Calculated properties

Crystal, Space group, Theory, Remark, Result
AgAlSnS4, I-4, HSE06, -, calculated band gap Eg 2.75 eV
Y8Sb4AsSe3, No. 166, r2SCAN+rVV10, -, EFG tensor eigenvalue Vzz for As -1.93 ×10²¹ V/m²; asymmetry parameter of the electric field gradient at As 0.00; As NQCC (absolute value) 14.5 MHz; highest nuclear quadrupole resonance frequency of arsenic 7.26 MHz; EFG tensor eigenvalue Vzz for Se -2.71 ×10²¹ V/m²; asymmetry parameter of the electric field gradient at Se 0.56
Mg4InSn5 intermetallic, No. 123, r2SCAN, -, 5s-projected electron count per In site in the occupied bands 1.5; occupied In 5s band centre relative to EF -4.13 eV; 5p-projected electron count per In site in the occupied bands 1.5; occupied In 5p band centre relative to EF -4.01 eV; 5s-projected electron count per Sn site in the occupied bands 1.7; occupied Sn 5s band centre relative to EF -7.04 eV
HfVSe4, C2/m, r2SCAN+rVV10, -, V NQCC (absolute value) 3.47 MHz; highest nuclear quadrupole resonance frequency of vanadium 0.689 MHz
TiNbVW intermetallic, No. 216, r2SCAN, -, magnitude of the Ti spin magnetic moment with spin-orbit coupling 0.77 μ_B; magnitude of the Nb spin magnetic moment with spin-orbit coupling 0.17 μ_B; magnitude of the V spin magnetic moment with spin-orbit coupling 1.50 μ_B; magnitude of the W spin magnetic moment with spin-orbit coupling 0.37 μ_B; total spin moment (SOC included) 2.50 μB per formula unit
manganese vanadium oxide (MnV3O8), No. 8, r2SCAN+U, -, net magnetization 0.50 Bohr magnetons per atom
ScNi4Au intermetallic, No. 216, r2SCAN, -, bulk modulus 179 GPa
La2HfN2Se2, I4/mmm, r2SCAN, -, conduction-band effective mass parallel to the ab plane 0.24 m0; electron m* (∥ c) 29 m0
Ba3Ga2, C2/c, r2SCAN, -, σ_abs/V for a small spherical nanoparticle in water at λ = 400–700 nm 23 μm²/μm³; σ_abs/V for a small spherical nanoparticle in water at λ = 700–1350 nm 6.3 μm²/μm³
Li2Ge4O9, No. 29, HSE06, -, calculated band gap Eg 4.89 eV
RbNCl, No. 14, r2SCAN+rVV10, -, energy above the convex hull 57 meV atom⁻¹; cohesive energy 3.79 eV atom⁻¹; theoretical density 2.17 g/cc
cesium silver chloride (CsAg5Cl8), No. 2, r2SCAN+rVV10, -, net magnetization 0.00 Bohr magnetons per atom
CrPtZn2 intermetallic, No. 225, r2SCAN, -, bare Drude plasma energy 4.72 eV; position of the lowest plasmon resonance 14.15 eV; −ε′/ε″ (633 nm) 0.12; fraction of incident sunlight absorbed by an opaque specimen 43 %; luminous transmittance of a 10 nm thick film 26 %; average interband ε₂ between 800 and 2500 nm 24
LiRhGeO4, No. 74, r2SCAN, -, avg. Bader vol. (Li) 3.3 Å3; avg. Bader vol. (Rh) 12.2 Å3; avg. Bader vol. (Ge) 6.3 Å3; avg. Bader vol. (O) 12.7 Å3
MnIn2IO8, No. 65, r2SCAN, -, calculated smallest direct gap 1.02 eV; calculated SOC-corrected band gap 0.90 eV
potassium europium iron oxide (KEuFeO3), No. 63, r2SCAN+U, -, m(Eu) 6.41 μ_B; m(Fe) -3.51 μ_B
NH4F, P-43m, r2SCAN+rVV10, -, avg. Bader vol. (N) 12.1 Å3; avg. Bader vol. (H) 2.1 Å3; avg. Bader vol. (F) 13.7 Å3
barium titanium iridium oxide (Ba2TiIrO6), No. 225, r2SCAN, -, bulk modulus 187 GPa
bismuth gallium aluminum selenide (BiGaAl2Se6), No. 15, r2SCAN+rVV10, -, electron band mass 0.61 m0
Ti(AsO4)F, C2/c, r2SCAN+SOC, -, valence-band spin splitting Δv 0.00 meV; spin-splitting coefficient αVB 0.00 eV Å; CB spin splitting 0.00 meV; coefficient α of the linear-in-k spin splitting in the conduction band 0.00 eV Å
ScV6Sn6, P6/mmm, r2SCAN, "metallic, and in good metals electrons carry most of the heat", ratio of bulk modulus to shear modulus 1.49; speed of sound (longitudinal) 5.69 km s⁻¹; transverse acoustic velocity 3.39 km s⁻¹; average sound velocity 3.75 km s⁻¹; T_Debye 425 K; minimum lattice thermal conductivity 1.0 W/m-K
NbWMo2 intermetallic, No. 225, r2SCAN, -, ωp 7.43 eV; root-mean-square Fermi velocity 8.21 ×10⁵ m/s; ρ0λ product 7.75 ×10⁻¹⁶ Ω m²
TiPN3, P-1, r2SCAN, -, electron band mass 0.75 m0
calcium yttrium palladium germanide (CaYPd4Ge2), No. 187, r2SCAN, -, avg. Bader vol. (Ca) 13.3 Å3; avg. Bader vol. (Y) 14.8 Å3; avg. Bader vol. (Pd) 21.0 Å3; avg. Bader vol. (Ge) 19.2 Å3
rubidium lithium lutetium chloride (Rb2LiLuCl6), No. 225, r2SCAN+rVV10, -, highest nuclear quadrupole resonance frequency of chlorine 4.37 MHz
In2AsSe, No. 166, r2SCAN, -, avg. Bader vol. (In) 19.7 Å3; avg. Bader vol. (As) 26.5 Å3; avg. Bader vol. (Se) 29.1 Å3
yttrium zinc indium telluride (YZnInTe3), No. 63, HSE06, -, "calculated smallest direct gap 1.58 eV; calculated SOC-corrected band gap 1.33 eV; calculated direct gap Eg,dir with spin-orbit coupling included 1.48 eV"
Ag5Sn intermetallic, No. 5, r2SCAN, -, density of electronic states at εF 0.29 per eV per atom
ErTaO4, P2/c, r2SCAN, -, ratio of bulk modulus to shear modulus 2.07; speed of sound (longitudinal) 5.30 km s⁻¹; transverse acoustic velocity 2.87 km s⁻¹; average sound velocity 3.20 km s⁻¹; T_Debye 417 K; minimum lattice thermal conductivity 1.2 W/m-K
C2H9NO6P2, P-1, r2SCAN+rVV10, -, stiffness coefficient c11 59.4 GPa; stiffness coefficient c12 16.1 GPa; stiffness coefficient c13 13.7 GPa; stiffness coefficient c22 35.3 GPa; stiffness coefficient c23 22.3 GPa; stiffness coefficient c33 50.3 GPa
Eu6CrSi2S14, No. 143, r2SCAN, -, density of electronic states at εF 0.86 per eV per atom
graphite (carbon), No. 194, r2SCAN+rVV10, -, absorptive part of the interband relative permittivity at 3 eV 5.4; absorptive part of the interband relative permittivity at 5 eV 3.6